methylated a-SiO2 (SiOCH model) with 2.8 Si-CH3 and 1.4 OH per nm², reaction Ru(tmm)(CO)3 → Ru(tmm)(CO)2* + CO (Ru(tmm)(CO)3 = tricarbonyl(trimethylenemethane)ruthenium) at a full inhibitor layer of bis(dimethylamino)dimethylsilane (bound by SiMe2(NMe2)2 + H* → SiC4H12N* + C2H7N; 0.7 per nm²), 1.45 nm² surface unit cell, gas-phase pressure of 10 Pa
functional: transition-state theory on ωB97M-V//r2SCAN+rVV10
remark: not checked against measurements; from a constrained structure, not a true saddle; one patch of a glass that a learned potential made; the constraint may raise the top; the slab may have a lower form; with estimated vibrations
log10 of the surface reaction rate constant relative to the adsorbed state, k in s⁻¹, T = 250 °C: -12.2

the gas-phase dissociative electron attachment e⁻ + SnOI → SnO + I⁻
functional: ωB97M-V//ωB97X-D3(BJ)
remark: not checked against measurements
thermochemical onset at 0 K: -2.17 eV

gas-phase ion-pair formation e⁻ + BF3(py) → BF2(py)⁺ + F⁻ + e⁻, py: pyridine
functional: r2SCAN-D4//ωB97X-D3(BJ)
remark: not checked against measurements
thermochemical onset at 0 K: 8.44 eV

the aqueous cleavage of the Si-N bond of Si(NH2)2F-NH2 (a cluster model of silicon nitride) by acid hydrolysis with H3O⁺, 3 further explicit waters, etchant at 1 mol/L, associative path
functional: ωB97M-V/C-PCM//B3LYP-D4
remark: this method missed its lab check; ωB97M-V's Si-N barriers are far below those from measured etch rates
Δ‡G at 25 °C (greatest increase from the reactants or any preceding local minimum, counting those off the path): 50.9 kJ mol⁻¹
log10 of the per-bond transition state theory rate in s⁻¹ at 25 °C in 1 M etchant: 3.9

TiCl2 + O channel of gas-phase TiOCl2 dissociation
functional: CCSD(T)//ωB97X-D3(BJ)
remark: not checked against measurements; some of this molecule's thresholds have a large triples correction
bond dissociation energy D_0: 6.85 eV

an isolated pair of neutral Be and Os atoms, lowest electronic state found, classical scattering by the repulsive part of the potential, by centre-of-mass energy
functional: scalar-relativistic Hartree-Fock
remark: not checked against measurements
elastic momentum-transfer cross section Q_m at 100 eV: 2.39 Å²
elastic momentum-transfer cross section Q_m at 300 eV: 1.34 Å²
elastic momentum-transfer cross section Q_m at 1000 eV: 0.631 Å²
elastic momentum-transfer cross section Q_m at 3000 eV: 0.279 Å²

gaseous Ga(NMe2), name: (dimethylamido)gallium
functional: binary-encounter-Bethe (BEB) theory on Hartree-Fock orbitals with an ωB97M-V threshold
remark: not checked against measurements
maximum total electron-impact ionization cross section: 11.4 Å²
electron energy at the ionization cross section maximum: 72 eV

Mo (110), bare, triethylaluminium adsorbed on a full inhibitor layer of butanethiol (bound by BuSH → C4H9S* + ½ H2; 5.9 per nm²), less one molecule per cell,, A = 1.54 nm² per cell
functional: transition-state theory on r2SCAN+rVV10
remark: not checked against measurements; with estimated vibrations
log10 of the first-order rate constant for molecular desorption in s⁻¹ at 150 °C: 12.6